DFT results

According to r2SCAN+rVV10, one palladium atom on an unsupported 1H-WSe₂ monolayer with a pair of selenium vacancies stacked directly above one another in the two faces (in its adsorbed configuration) (remark: this method missed its lab check) has a magnitude of z relative to the sheet midplane of 2.07 Å.